Calculated properties

HI adsorbed on Ru(0001) precovered with 1.9 chd per nm², 1.59 nm² cell, chd: 1,3-cyclohexadiene; r2SCAN+rVV10//rev-vdW-DF2 (remark: the same calculation in rev-vdW-DF2 missed its lab check on clean surfaces); adsorption energy (negative if bound) -0.82 eV
RhCl₃ on Si/Rh(111) at an Si precoverage of 9.9 atoms/nm², in-plane cell area 1.01 nm²; optB88-vdW//rev-vdW-DF2 (remark: the same calculation in rev-vdW-DF2 missed its lab check on clean surfaces; a bond is so stretched that an adsorbate may be little more than its pieces; it may split as it lands); adsorption energy (negative if bound) -6.44 eV
Si3H8 adsorbed on Si-terminated MnP-type RhSi(011) (axes b < a < c) precovered with 4.4 CH2CHCH2 per nm², 1.58 nm² cell; RPBE//rev-vdW-DF2 (remark: the same calculation in rev-vdW-DF2 missed its lab check on clean surfaces); adsorption energy (negative if bound) 0.49 eV
aniline adsorbed on α-cristobalite SiO2(101) with 4.9 OCH3 per nm², undissociated, 0.61 molecules/nm²; ωB97M-V//r2SCAN+rVV10 (remark: not checked against measurements; at best metastable, as a reacted form is lower in r2SCAN+rVV10); adsorption energy (negative if bound) -0.65 eV
Ti(OiPr)4 adsorbed on fluorinated rutile SnO2(110), with 4.7 terminal F and 4.7 bridging F per nm², coverage 0.58 per nm², intact; RPBE-D3//r2SCAN+rVV10 (remark: not checked against measurements; the gap nearly closes, so it's sensitive to the cell and method; depends on the slab's thickness); adsorption energy (negative if bound) -1.29 eV
C2H5SH(ads) on clean Ni(100), undissociated, 1.04 molecules/nm²; rev-vdW-DF2 (remark: the same calculation in r2SCAN+rVV10 missed its lab check; at best metastable, as a reacted form is lower in r2SCAN+rVV10); adsorption energy (negative if bound) -1.59 eV
I(ads) on Mo<sub>3</sub>Si(110) (Si termination, F precoverage 14.8 nm⁻²), in-plane cell area 1.35 nm²; optB88-vdW//rev-vdW-DF2 (remark: the same calculation in rev-vdW-DF2 missed its lab check on clean surfaces; the surface itself rearranges; the layer has a lower arrangement that the search missed; may include a further rebuilding of the surface); adsorption energy (negative if bound) -2.19 eV
cyclo-CH(CH<sub>3</sub>)CH<sub>2</sub>CH<sub>2</sub>CH<sub>2</sub>CH<sub>2</sub> adsorbed on Ir(100); RPBE//rev-vdW-DF2 (remark: the same calculation in rev-vdW-DF2 missed its lab check); adsorption energy (negative if bound) 0.29 eV; formation energy (against CH4(g) and H2(g)) 5.14 eV
adsorbed WF<sub>6</sub> on Ge(110):H with every surface Ge site bearing one H, undissociated, 0.74 molecules/nm²; RPBE-D3//r2SCAN+rVV10 (remark: not checked against measurements; the gap nearly closes, so it's sensitive to the cell and method); adsorption energy (negative if bound) -0.28 eV
CH3 adsorbed on Al-terminated γ-TiAl(110) precovered with 17.5 Al per nm², 1.37 nm² cell; optB88-vdW//rev-vdW-DF2 (remark: the same calculation in rev-vdW-DF2 missed its lab check on clean surfaces); adsorption energy (negative if bound) -2.17 eV; change in adsorption energy from the clean surface (positive if weaker) -0.29 eV
SiHCl<sub>3</sub> adsorbed on Si-terminated NbSi<sub>2</sub>(10-12) precovered with 5.2 I per nm², in-plane cell area 1.53 nm²; r2SCAN+rVV10//rev-vdW-DF2 (remark: the same calculation in rev-vdW-DF2 missed its lab check on clean surfaces; the surface itself rearranges); adsorption energy (negative if bound) -0.54 eV
CO/AlN(10-10)-(NH<sub>2</sub>,H) with one NH<sub>2</sub> on every top Al and one H on every top N, undissociated, 1.08 molecules/nm²; r2SCAN+rVV10 (remark: not checked against measurements); adsorption energy (negative if bound) -0.17 eV
GaMe3 adsorbed on amorphous Si3N4 with 4.3 F and 4.3 NH per nm², undissociated, 0.86 molecules/nm²; RPBE-D3//r2SCAN+rVV10 (remark: not checked against measurements; one small patch, and a learned potential made the glass; the surface is metastable, as it has a lower form); adsorption energy (negative if bound) -0.65 eV
SiH3CH3 adsorbed on Co/Si-terminated CoSi(100) precovered with 8.5 Cl per nm², 1.17 nm² cell; RPBE//rev-vdW-DF2 (remark: the same calculation in rev-vdW-DF2 missed its lab check on clean surfaces; the surface itself rearranges); adsorption energy (negative if bound) 0.15 eV
N2O adsorbed on Mo(110) precovered with 1.8 CH2CHCHCH2 per nm², 1.12 nm² cell; RPBE//rev-vdW-DF2 (remark: the same calculation in rev-vdW-DF2 missed its lab check on clean surfaces; the layer rearranges into a higher form than its reference, and a lower one may exist; an adsorbed state may be short-lived; it may split as it lands; the layer has a lower arrangement that the search missed); adsorption energy (negative if bound) -1.78 eV
SiH<sub>2</sub>Cl<sub>2</sub> adsorbed on Si-terminated CoSi<sub>2</sub>(111) precovered with 4.0 (Cp) per nm², in-plane cell area 1.49 nm²; r2SCAN+rVV10//rev-vdW-DF2 (remark: the same calculation in rev-vdW-DF2 missed its lab check on clean surfaces; the layer has a lower arrangement that the search missed); adsorption energy (negative if bound) -0.45 eV
O<sub>3</sub> on the As-dimer-terminated GaAs(100)-(2×2) surface with one H on each dimer, undissociated, 0.78 molecules/nm²; HSE06-D3//r2SCAN+rVV10 (remark: not checked against measurements; at best metastable, as a reacted form is lower in r2SCAN+rVV10; a bond of the surface opens); adsorption energy (negative if bound) -2.21 eV
SiHCl<sub>3</sub> on F-precovered (12.3 F/nm²) Ru/Si-terminated CsCl-type RuSi(110), in-plane cell area 0.97 nm²; rev-vdW-DF2 (remark: this method missed its lab check on clean surfaces; the surface itself rearranges; the layer rearranges into a lower form than its reference; may include a further rebuilding of the surface); adsorption energy (negative if bound) -0.43 eV
SiHMe3 adsorbed on bare wurtzite ZnO(10-10), undissociated, 0.75 molecules/nm²; ωB97M-V//r2SCAN+rVV10 (remark: not checked against measurements; at best metastable, as a reacted form is lower in r2SCAN+rVV10); adsorption energy (negative if bound) -0.88 eV
cyclo[CH<sub>2</sub>CH<sub>2</sub>CH<sub>2</sub>CH<sub>2</sub>CH<sub>2</sub>CH<sub>2</sub>] adsorbed on Si-terminated C49-TiSi<sub>2</sub>(021) (axes a < c < b); RPBE//rev-vdW-DF2 (remark: the same calculation in rev-vdW-DF2 missed its lab check); adsorption energy (negative if bound) 0.24 eV; formation energy (against CH4(g) and H2(g)) 4.96 eV
Co(CO)4 adsorbed on Al/Co-terminated CoAl(110) precovered with 3.3 C2H5 per nm², 0.91 nm² cell; r2SCAN+rVV10//rev-vdW-DF2 (remark: the same calculation in rev-vdW-DF2 missed its lab check on clean surfaces; it may split as it lands; the slab's lower magnetic state isn't used); adsorption energy (negative if bound) -4.33 eV
SiCl<sub>3</sub>I(ads) on Ti<sub>5</sub>Si<sub>3</sub>(0001) with Si/Ti termination; optB88-vdW//rev-vdW-DF2 (remark: the same calculation in rev-vdW-DF2 missed its lab check; the program warned about an electronic state); adsorption energy (negative if bound) -2.61 eV; formation energy (against HCl(g), SiH4(g), HI(g) and H2(g)) -5.70 eV
Al(C2H5)2(dmap) adsorbed on Al/Cu-terminated θ-CuAl2(101), dmap: 1-dimethylamino-2-propoxide; r2SCAN+rVV10//rev-vdW-DF2 (remark: the same calculation in rev-vdW-DF2 missed its lab check); adsorption energy (negative if bound) -1.78 eV; formation energy (against Al(s), CH4(g), H2O(g), NH3(g) and H2(g)) 4.80 eV
I adatom on CH<sub>2</sub>CHCH<sub>2</sub>-precovered, Si-terminated NiSi<sub>2</sub>(111) (5.2 CH<sub>2</sub>CHCH<sub>2</sub> per nm²), in-plane cell area 1.15 nm²; r2SCAN+rVV10//rev-vdW-DF2 (remark: the same calculation in rev-vdW-DF2 missed its lab check on clean surfaces; the surface itself rearranges; the layer has a lower arrangement that the search missed; the search may have missed a lower arrangement of the layer); adsorption energy (negative if bound) -2.33 eV; change in adsorption energy from the clean surface (positive if weaker) 0.26 eV